Simulation summary

HSE12s gives Fe2Co2Cu5Au3 (Cm, No. 8) (-0.5% (001) biaxial strain) a near-Fermi-level density of states (DOS, window half-width ≈ 0.4 eV) of 0.235 states/eV per atom, a spin polarization P close to the Fermi level of -8.01 % and a maximum atom-resolved spin moment of 3.521 Bohr magnetons.

DFT (LDA) gives NbPt4Se8Te2 (P3m1, No. 156) (1 GPa) a near-Fermi-level density of states (DOS, window half-width ≈ 0.4 eV) of 0.369 states/eV per atom.

DFT-HSE06 gives CoPdZrSi2 (F222, No. 22) (ordered I-4m2 structure) a near-Fermi-level density of states (DOS, window half-width ≈ 0.4 eV) of 0.446 states/eV per atom.

DFT-r2SCAN predicts that Sc2MnPt9 (I4/mmm, No. 139) (I4/mmm ordered phase, 56% dissimilar pairs) has a near-Fermi-level density of states (DOS, window half-width ≈ 0.4 eV) of 0.674 states/eV per atom, a spin polarization P close to the Fermi level of 7.90 %, a maximum atom-resolved spin moment of 4.218 Bohr magnetons and an energy difference ΔE with respect to the P4/mmm ordered configuration of 1.992 meV atom⁻¹.

DFT-PBEsol predicts that Ti4CoNi3 (Cm, No. 8) (Cm ordered phase, 25% dissimilar pairs) has a near-Fermi-level density of states (DOS, window half-width ≈ 0.4 eV) of 0.845 states/eV per atom and an energy measured from that of the Cm ordering with an unlike-pair fraction of 50% of -4.794 meV atom⁻¹.

DFT (LDA) predicts that Sc6Zn6SnPb2 (C2/m, No. 12) has a near-Fermi-level density of states (DOS, window half-width ≈ 0.4 eV) of 0.752 states/eV per atom.

r2SCAN+SOC predicts that VWMoPd (P4/nmm, No. 129) has a near-Fermi-level density of states (DOS, window half-width ≈ 0.4 eV) of 0.683 states/eV per atom.

MS0 predicts that Nb2MoReTe8 (P3m1, No. 156) (remark: doubtful: the cells may be in different spin or electronic states, so their differences needn't come from the stated change) has a near-Fermi-level density of states (DOS, window half-width ≈ 0.4 eV) of 0.446 states/eV per atom and a spin polarization P close to the Fermi level of -11.08 %.

OFR2 gives In4Al2N5As (P3m1, No. 156) (in the unit cell of In4Ga2N5As) a near-Fermi-level density of states (DOS, window half-width ≈ 0.4 eV) of 0.185 states/eV per atom.

PBEsol+SOC predicts that Cd4La3CePd8 (R-3m, No. 166) has a near-Fermi-level density of states (DOS, window half-width ≈ 0.4 eV) of 1.084 states/eV per atom.

DFT-r2SCAN gives ZrMo2SnS8 (P2/m) (at 4 GPa) a near-Fermi-level density of states (DOS, window half-width ≈ 0.4 eV) of 0.295 states/eV per atom.

DFT-HSE06 gives Sc2V3Fe (P6_3/mmc, No. 194) (in the unit cell of Sc2Mn3Fe) a near-Fermi-level density of states (DOS, window half-width ≈ 0.4 eV) of 1.245 states/eV per atom.